{"compound": "rhombohedral Ta2Cr2C3", "space_group": "R-3m", "method": "r2SCAN", "mass density [g/cm^3]": 10.76, "cohesive energy [eV/atom]": 6.92, "total DOS at the Fermi energy [per eV per atom]": 0.177}
{"compound": "triclinic Sr7Ti6Ir2NbO24", "space_group": "P1", "method": "r2SCAN", "mass density [g/cm^3]": 6.08, "decomposition energy ΔE_d (compound minus competing phases) [meV/atom]": 123, "cohesive energy [eV/atom]": 6.23}
{"compound": "orthorhombic Nb2N (niobium subnitride)", "space_group": "Pnma", "system": "no spin", "method": "r2SCAN", "mass density [g/cm^3]": 8.18, "cohesive energy [eV/atom]": 6.86, "total DOS at the Fermi energy [per eV per atom]": 0.475, "expt.": "Nb2N (hexagonal close-packed, P63/mmc): density 8.08 g/cm³ (pycnometry)"}
{"compound": "Cu4Al7SbO16", "space_group": "P2/m", "method": "PBE0", "mass density [g/cm^3]": 4.95, "decomposition energy ΔE_d (compound minus competing phases) [meV/atom]": 88}
{"compound": "BaPdZn", "space_group": "P21/m", "system": "no spin", "method": "r2SCAN", "mass density [g/cm^3]": 6.67, "cohesive energy [eV/atom]": 3.05, "total DOS at the Fermi energy [per eV per atom]": 0.481}
{"compound": "trigonal KGeIO6", "space_group": "P312", "method": "r2SCAN", "mass density [g/cm^3]": 4.21, "decomposition energy ΔE_d (compound minus competing phases) [meV/atom]": -8, "cohesive energy [eV/atom]": 3.72}
{"compound": "orthorhombic Y5Si4", "space_group": "Pnma", "method": "r2SCAN", "mass density [g/cm^3]": 4.35, "cohesive energy [eV/atom]": 5.20, "total DOS at the Fermi energy [per eV per atom]": 0.384, "expt.": "Y5Si4 (phase not stated): density 4.51 g/cm³ (X-ray)"}
{"compound": "monoclinic SrGeSe2", "space_group": "P2_1/c", "method": "r2SCAN+rVV10", "mass density [g/cm^3]": 4.81, "decomposition energy ΔE_d (compound minus competing phases) [meV/atom]": 48, "cohesive energy [eV/atom]": 4.14}
{"compound": "rhombohedral Y3Pd4", "space_group": "R-3", "method": "r2SCAN", "mass density [g/cm^3]": 7.97, "decomposition energy ΔE_d (compound minus competing phases) [meV/atom]": -8, "cohesive energy [eV/atom]": 5.05, "total DOS at the Fermi energy [per eV per atom]": 0.39}
{"compound": "monoclinic PbZn16Si7O40", "space_group": "Cm", "method": "r2SCAN", "mass density [g/cm^3]": 3.91, "decomposition energy ΔE_d (compound minus competing phases) [meV/atom]": 144, "cohesive energy [eV/atom]": 4.44}
{"compound": "Ag2MgGeO4", "space_group": "I-4", "method": "r2SCAN", "mass density [g/cm^3]": 5.69, "decomposition energy ΔE_d (compound minus competing phases) [meV/atom]": 44, "cohesive energy [eV/atom]": 4.30}
{"compound": "trigonal Ta3WC2", "space_group": "P-3m1", "method": "r2SCAN", "mass density [g/cm^3]": 15.48, "decomposition energy ΔE_d (compound minus competing phases) [meV/atom]": 61, "cohesive energy [eV/atom]": 8.37, "total DOS at the Fermi energy [per eV per atom]": 0.33}
{"compound": "orthorhombic Ba3AlSb3", "space_group": "Cmce", "method": "r2SCAN+rVV10", "mass density [g/cm^3]": 4.96, "decomposition energy ΔE_d (compound minus competing phases) [meV/atom]": -29, "cohesive energy [eV/atom]": 3.82, "expt.": "density 4.998 g/cm³ (orthorhombic, X-ray density)"}
{"compound": "orthorhombic Y2TiO5", "space_group": "Pnma", "method": "r2SCAN", "mass density [g/cm^3]": 4.74, "decomposition energy ΔE_d (compound minus competing phases) [meV/atom]": -20, "cohesive energy [eV/atom]": 7.13}
{"compound": "monoclinic ZrO2", "space_group": "P21/c", "method": "r2SCAN", "mass density [g/cm^3]": 5.78, "cohesive energy [eV/atom]": 7.53, "expt.": "density 5.89 g/cm³ (baddeleyite, specific gravity), cohesive energy 7.63 eV per atom (monoclinic, atomization enthalpy at 298 K, thermochemical cycle)"}
{"compound": "cubic Co21Ge2B6", "space_group": "Fm-3m", "method": "r2SCAN", "mass density [g/cm^3]": 8.59, "decomposition energy ΔE_d (compound minus competing phases) [meV/atom]": 27, "cohesive energy [eV/atom]": 5.08, "total DOS at the Fermi energy [per eV per atom]": 0.78}